PtTi6Ge2 (P-62m), (10-10) surface, 6.2 Å film | r2SCAN+SOC | density of electronic states g(E) within roughly 0.2 eV on either side of the Fermi level: 1.334 states/eV per atom
Ni2Ti3Si4 (C2/m), (001) surface, 13.6 Å film | HSE06 | density of electronic states g(E) within roughly 0.2 eV on either side of the Fermi level: 0.398 states/eV per atom
Hf2CSn (R3m), (11-20) surface, 9.9 Å film | r2SCAN | density of electronic states g(E) within roughly 0.2 eV on either side of the Fermi level: 0.519 states/eV per atom
Al2CuAg2 (R3m), (11-20) surface, 4.3 Å film | r2SCAN+rVV10 (remark: doubtful) | density of electronic states g(E) within roughly 0.2 eV on either side of the Fermi level: 0.478 states/eV per atom